Within r2SCAN meta-GGA, monoclinic BiO₂ (C2/c, monoclinic) is found to have a K_0 of 79 GPa.